Computed values

When an O atom (bonded to 2 In and 1 Ga; 2.43 Å from the defect) at an O vacancy (charge +2; the missing O was bonded to 4 In; nearest metals In at 1.8 Å, In at 2.3 Å, In at 2.5 Å, In at 2.8 Å and Ga at 3.5 Å) in amorphous In-Ga oxide (In:Ga = 2:1) is calculated with HSE06 on r2SCAN geometries (remark: such values missed their lab check; a learned potential made the glass; includes a lasting rearrangement of the glass), the ¹⁷O NMR quadrupolar coupling parameter C_Q is 4.60 MHz.
We ran DFT-HSE06 on interstitial oxygen in amorphous InGaZnO4 quenched at 3 K/ps (mean over 3 sites with 1 In + 1 Ga + 1 Zn around the defect's anion, Fermi level at the conduction band minimum, against ½O2) (remark: a learned potential made the glass; not checked against measurements, and a related check on crystals missed) and found that its energy required to form the defect in charge state -2 is -1.11 eV.
When a nearest-neighbor v_O–v_O pair in sapphire (Al2O3) (net spin 1 μB at charge -1 and 0 μB at charge -2) is calculated with r2SCAN + one-dimensional multiphonon theory with HSE06 coupling (remark: such values missed their lab check badly, and real capture can be far faster), the direct MPE electron capture cross section at 300 K (initial charge -1) is 6.1e-18 cm².
We ran HSE06 ΔSCF on r2SCAN geometries on a nearest-neighbor N_As–Ga_As pair in GaAs (charge -2, atom: N with 4 Ga at 2.03 to 2.12 Å, part of the defect) (remark: such values missed their lab check; one k-point can split like atoms by about 0.3 eV) and found that its N 1s core-level binding energy shift relative to substitutional N on the As site in charge state 0 is -0.61 eV.